Q: What does MACE-MPA-0 (machine-learned potential) give for inverse perovskite Sc₃InC?
A: The formation energy is -0.7 eV per atom.

Task: estimate the MN12-L result for TlAgS [P4/nmm].
Answer: hole mass (harmonic mean over directions) 0.782 m_e and median energy of the optical transitions 3.478 eV

Task: estimate the HSE06 result for TaCoMo [No. 115] (2 + 2 superlattice).
Answer: density of states within about 0.4 eV of the Fermi level 0.732 states/eV per atom

Q: What does HSE06 give for SnPbSb2O4ICl [Amm2] (1 + 1 superlattice)?
A: The density is 6.201 g/cm³, the mean distance to the nearest neighbour is 2.396 Å, the lattice constant a is 5.451 Å, the lattice constant b is 5.628 Å, the lattice constant c is 13.89 Å and the mean distance from Pb to its 4 nearest neighbours is 2.637 Å.

Task: estimate the r2SCAN result for AuMnS₂ [No. 13].
Answer: net magnetic moment 0.6 μB per atom

Task: estimate the PBEsol result for CdZr3 [I4/mmm].
Answer: formation energy -0.1 eV per atom

Task: estimate the LDA result for ordered Cr₂As₀.₅P₀.₅ [No. 129] (2 + 2 superlattice) (remark: not the ground state).
Answer: density of states within about 0.4 eV of the Fermi level 1.389 states/eV per atom, spin polarisation near the Fermi level 28.64 %, largest spin moment on one atom 1.688 μB, magnetocrystalline anisotropy (positive for an easy axis) -0.003 meV/atom, magnetocrystalline anisotropy per volume (positive for an easy axis) -0.032 MJ/m³ and orbital moment of the most magnetic element 0.001 μB

Task: estimate the HSE06 result for CoPdB2 [Pmc21] (1 + 1 superlattice).
Answer: calculated band gap 0.0 eV

Task: estimate the PBEsol result for Hf4GaGe [P4/mbm] (2 + 2 superlattice).
Answer: volume 19 Å³ per atom

Task: estimate the LDA result for CsRbAgCuTe₂ [No. 156] (1 + 1 superlattice) (remark: doubtful: it includes the strain energy of another functional's geometry).
Answer: formation energy -0.5 eV per atom

Task: estimate the PET-OMat-S (machine-learned potential) result for Pt3Rh3Mg4In2 [P4/mmm] (1 + 1 superlattice).
Answer: volume 16 Å³ per atom

Task: estimate the PET-OMat-S (machine-learned potential) result for Hf₂GaC [No. 160].
Answer: formation energy -0.8 eV per atom